At the r2SCAN+U+rVV10 shifted to the HSE06 gap level, Mn$_5$NaCl$_{12}$ (space group C2/m) shows a n (λ = 589 nm, E at 26° to c) of 1.56, an index of refraction at 589 nm along a principal axis tilted 41° from b of 1.84 and an index of refraction at 30° to the a-axis for a wavelength of 589 nm of 1.96.

According to r2SCAN+rVV10 shifted to the HSE06 gap, MoCuTeO$_6$ (space group P2$_1$2$_1$2) has a refractive index at 589 nm for light polarized along a of 2.19, a real part of the refractive index for E ∥ b at 589 nm of 2.25 and a refractive index n$_c$ at 589 nm of 2.08.